DFT results

| Formula | System | Theory | Remark | Result |
|---|---|---|---|---|
| a bilayer of MoSiGeN4 (N-Ge-N-Mo-N-Si-N from the bottom) on MoSi2N4 in AbBcBbA CbBaBbC stacking | sites lettered from the bottom, anions in capitals, strained to a common lattice | HSE06 on r2SCAN+rVV10 geometries | not checked against measurements | computed energy band gap 1.6 eV |
| tetragonal (P42/nmc) ZrO2 with Sr on 3.12% of the cation sites and Nb on 6.25% of the cation sites | stress-free, one quasi-random Zr29Nb2SrO64 cell | r2SCAN+rVV10 | not checked against measurements | computed energy band gap (counting any defect levels) 3.9 eV |
| layered hexagonal (held flat) AlN with Be on 12.5% of the cation sites and Ge on 12.5% of the cation sites | stress-free, one quasi-random Al36Be6Ge6N48 cell | HSE06 on r2SCAN+rVV10 geometries | this method missed its lab check | computed energy band gap (counting any defect levels) 3.2 eV |
| antipolar orthorhombic (Pbca) HfO2 with Sr on 6.25% of the cation sites and Nb on 12.5% of the cation sites | stress-free, one quasi-random Hf26Nb4Sr2O64 cell | DFT (PBEsol) | not checked against measurements | computed energy band gap (counting any defect levels) 2.5 eV |
| polar orthorhombic (Pca21) HfO2 with Ho on 6.25% of the cation sites and compensating vacancies on 1.56% of the O sites | zero external stress, single Hf30Ho2O63 SQS cell, concerted ferroelectric switching via tetragonal geometry | HSE06 on r2SCAN+rVV10 geometries | the tetragonal structure is distorted; 4f levels left out | computed energy band gap (at the transition state) 5.5 eV |
| antipolar orthorhombic (Pbca) ZrO2 with uncompensated vacancies on 1.56% of the O sites | clamped to the polar phase's (111) plane at 0% biaxial strain, in its own lowest orientation, Zr32O63 cell | r2SCAN+rVV10 | not checked against measurements | computed energy band gap (counting any defect levels) 1.7 eV |
| wurtzite AlN with Mg on 16.7% of the cation sites and Ge on 16.7% of the cation sites | stress-free, one quasi-random Al32Mg8Ge8N48 cell | HSE06 on r2SCAN+rVV10 geometries | this method missed its lab check | computed energy band gap (counting any defect levels) 3.5 eV |
| tetragonal (P42/nmc) ZrO2:K with K at a cation-site fraction of 6.25% and compensating V_O at an O-site fraction of 4.69% | σ = 0, single SQS configuration, Zr30K2O61 | r2SCAN+rVV10 | not checked against measurements; the tetragonal cell is distorted, and is tetragonal only on average; nearer to cubic than to tetragonal | computed energy band gap (counting any defect levels) 4.1 eV |
| rutile TiO2 with 1 Y for Ti and 1 Sb for Ti in 16 formula units | lowest arrangement found, stress-free, space group Cm | HSE06 on r2SCAN+rVV10 geometries | not checked against measurements; the rutile cell can't hold a distortion that may lower it | computed energy band gap 3.4 eV |
| antipolar orthorhombic (Pbca) Hf0.5Zr0.5O2 co-doped with 3.12 cat.% Mg and 6.25 cat.% Ta | σ = 0, single SQS configuration, Zr15Hf14Ta2MgO64 | HSE06 on r2SCAN+rVV10 geometries | not checked against measurements | computed energy band gap (counting any defect levels) 5.3 eV |
| Pca2₁ HfO2 with 6.25% Sn on the cation sites | +2% biaxially strained (111) film, disorder represented by a single Hf30Sn2O64 SQS, concerted polarization flip via Pbcm as the oxygens pass between cations from one side of their plane to the other | HSE06 on r2SCAN+rVV10 geometries | - | computed energy band gap (at the transition state) 5.2 eV |
| stack of two α-In2Se3-type In2S3 quintuple layers in the AcBbA BcCaB configuration with their tetrahedrally coordinated sides toward the van der Waals gap | biaxially strained by -2%, stacking written from the bottom layer up, anion sites capitalized | HSE06 on r2SCAN+rVV10 geometries | not checked against measurements; a layer's own planes slip at some shifts, so it may keep its form only by symmetry | computed energy band gap 1.9 eV |